According to r²SCAN with spin–orbit coupling, WKO₂F₃ in Imma has a spin splitting of the valence band of 0.00 meV, a valence-band spin-splitting coefficient α of 0.00 eV Å, a conduction-band spin splitting of 0.00 meV and a CB spin-splitting coefficient α of 0.00 eV Å.

At the r²SCAN+rVV10 shifted to the HSE06 gap level, Ba₂P₂S₆ in P2₁/c shows a b-axis refractive index at 589 nm of 2.24, an index of refraction at 49° to the a-axis for a wavelength of 589 nm of 2.30 and a refractive index at 16° from [001] at a wavelength of 589 nm of 2.36.